Simulation summary

Q: What does PBEsol give for a wurtzite MgSe(112̄0) slab (6.3 Å thick film)?
A: The theoretical E_gap is 2.83 eV.
Measurements on bulk MgSe (zincblende, F-43m) find a band gap of 4.0 eV.

Q: What does r2SCAN give for the point defect N_O in Hf₂ThO₆ (P3̄1m) (5.56% N doping)?
A: The a is 5.458 Å, the lattice parameter c is 4.955 Å, the mean dopant–neighbour distance over the 3 closest atoms is 2.248 Å and the ΔV_atom/V_atom is 0.706 %.

Q: What does HSE06@PBE give for the (11-20) surface of Ca2SbBr (P-6m2) (7.9 Å film)?
A: The theoretical minimum direct band gap is 2.006 eV.

Task: estimate the revPBE+D3(BJ) result for B substituting for C (site 3 of 3) in GeSi8C3 (P3m1) (1 in 9).
Answer: density of states within about 0.4 eV of the Fermi energy 0.155 states/eV per atom

Task: estimate the r2SCAN+rVV10 result for a SnS₂(110) slab (I4̄2d) (8.7 Å thick film).
Answer: conduction band minimum below the vacuum level 4.78 eV
Measurements on SnS2 (P-3m1) find an electron affinity of 4.16 eV (single crystal, 300 K, slight surface contamination, possible band bending, XPS and IPES).

Q: What does PBE+D3(BJ) give for an isolated sheet of Sb₂Se₂Te (R3m) (2 monolayers) (remark: doubtful)?
A: The conduction band minimum below the vacuum level is 4.22 eV.

Q: What does PBEsol give for an ordered Cd₀.₅Zn₀.₅S(112̄0) slab (P3m1) (3.9 Å thick film)?
A: The avg. NN distance r_NN is 2.294 Å, the film thickness measured between the outermost atomic centers is 2.531 Å and the minimum nearest-neighbour distance is 2.243 Å.

Q: What does PBE give for a PdRuGe₂(100) slab (P2₁) (14.7 Å thick film) (remark: doubtful)?
A: The WF is 4.36 eV.